First-principles data

| compound | space group | case | functional | remark | result |
|---|---|---|---|---|---|
| ordered Hf0.5Ti0.5N | R-3m, rhombohedral | - | r²SCAN | - | unit-cell parameter a 3.120 Å; c lattice constant 15.11 Å |
| RuTa5 | - | (010)-oriented slab, about 14 Å thick ({110} on the underlying cubic axes), with Hf for the outermost Ta | LDA | - | DOS near E_F (about ±0.2 eV) 1.173 states/eV per atom |
| ZnMg2SSe2 | Cmc2_1, orthorhombic | (100) face, 6.2 Å film | HISS+SOC | - | E_vac − E_VBM 6.72 eV |
| CdCu2SiSSe3 | Cm, monoclinic | - | HLE16 | - | theoretical min. direct gap 1.633 eV |
| KNaC2 | Pnma | (010) surface, 8.2 Å film | LDA | - | E_vac − E_VBM 4.89 eV |
| BaGe6 | P2_1/m, monoclinic | - | rev-vdW-DF2 | - | DOS near E_F (about ±0.4 eV) 0.338 states/eV per atom |
| pseudo-hollandite Cr5TlS8 | - | v_Cr (q = 0) defect (site 1 of 3), 28-atom cell | PBEsol | not the ground state; doubtful: it relaxed to a cell whose proportions differ from the given one's by over 8% | theoretical HOMO-LUMO energy gap ΔE_HL 0.000 eV |
| TlCl (thallium monochloride) | Fm-3m, cubic | (001) face, 9.5 Å film | r²SCAN | - | E_vac − E_VBM 5.71 eV |